According to PET-MAD-S 1.6 (machine-learned potential), GeBiGaS4 (I-4m2) has a volume of 21.9 Å³ per atom. At the optB88-vdW level, ordered TiSi0.75Ge0.25 (Pmmm) (+2% (010) biaxial strain) shows a density of states within about 0.4 eV of the Fermi level of 0.592 states/eV per atom. According to PBEsol, tantalum mononitride (P63/mmc) (remark: doubtful) has a mean Fermi velocity of 4.418 10⁵ m/s. According to vdW-DF2, AlAgLi2 (Fm-3m) has a bulk modulus of 39 GPa. At the PBEsol level, Fe3Co (P4/mmm) (+1.5% (001) biaxial strain) shows a strain normal to the (001) plane of -1.614 %. According to PBEsol, lithium metathioborate (P3m1) (uniaxial [0001] strain of -2%) (remark: doubtful: the k-points may have missed a band edge, or a crossing of bands) has a mean electron effective mass of 0.40 electron masses. At the PBEsol level, InGaAl2N4 (Pm) shows a hole mass (harmonic mean over directions) of 0.540 m_e. At the HSE06@PBE level, thallium gallium sulfide (I4/mcm) (in the TlGaSe2 lattice) shows a calculated smallest direct gap of 1.492 eV. In experiments on unstrained TlGaS2 (monoclinic, C2/c), the smallest direct gap is 2.62 eV (single crystal, low temperature, exciton peak plus estimated exciton binding energy, exciton absorption). According to MACE-MPA-0 (machine-learned potential), Ag2In (P63/mmc) has a volume of 19.8 Å³ per atom. At the PBE level, CoPd2NiGe4 (Pm) (-0.5% biaxial strain in the (001) plane) shows a lattice constant a of 5.585 Å, a lattice constant b of 3.430 Å, a lattice constant c of 6.215 Å, a density of 8.662 g/cm³, a mean distance to the nearest neighbour of 2.406 Å and a shortest distance from Pd to its first shell of neighbours of 2.466 Å. According to PBE+D4, rubidium tellurite (C2/m) (biaxially strained by +2% in the (010) plane, cell otherwise fixed) has a calculated smallest direct gap of 3.660 eV. According to PBE, K2Ge2Se5 (P21/m) ([001], [010] shear strain component = +4.5%) has a mean electron effective mass of 0.36 electron masses. According to optB88-vdW, Zn2CuIrLu4 (R-3m) (remark: doubtful: it includes the strain energy of another functional's geometry) has a formation energy of -0.55 eV per atom. According to PBE, calcium fluoride (Fm-3m) has a lattice constant a of 5.511 Å, a density of 3.098 g/cm³ and a mean distance to the nearest neighbour of 2.386 Å. Experiment gives it a = 5.46 Å (fluorite, 298 K) and a density of 3.18 g/cm³ (CaF2 type). According to MACE-MPA-0+D3(BJ) (machine-learned potential), Zr2Hf2S3Se5 (P3m1) (+2% (0001) biaxial strain) has a volume of 24.1 Å³ per atom. At the r2SCAN level, Cr2MnSbO6 (R3) shows a largest spin moment on one atom of 4.490 μB. At the MACE-MPA-0 (machine-learned potential) level, a 2D sheet of sodium tetrachlorobismuthate (isotropic in-plane strain of +1%) shows an energy relative to the unstrained cell of 0.502 meV/atom and a mean in-plane stress, positive in tension of 0.154 N/m. At the PBE level, RuZrSr2O6 (P4/mmm) (remark: not the ground state) shows a net magnetic moment of 0.14 μB per atom. At the PBE0 level, ScGe2SbSe5 (P3m1) shows a calculated smallest direct gap of 1.572 eV. At the vdW-DF-cx level, Tl4Ga4SSe7 (P3m1) (remark: doubtful: the gap is so narrow that the bands may be crossed or inverted) shows a calculated band gap of 0.05 eV. According to PBE, Zn2Ti (P63/mmc) has a net magnetic moment of 0.41 μB per atom. At the PBE level, Sr4PdPb (Pmn21) (-3.6% uniaxial strain along [010]) shows a density of states within about 0.4 eV of the Fermi level of 0.598 states/eV per atom, an energy relative to the unstrained cell of 3.711 meV/atom and a uniaxial stress, positive in tension of -0.876 GPa. According to LDA, gray antimony (Sb) (remark: doubtful: it includes the strain energy of another functional's geometry) has an energy relative to the Pm-3m structure of -48.92 meV/atom. According to PBE, B2 YMg (Pm-3m) has a bulk modulus of 42 GPa. Experimentally, it has a bulk modulus of 42 GPa (Voigt average from measured stiffnesses).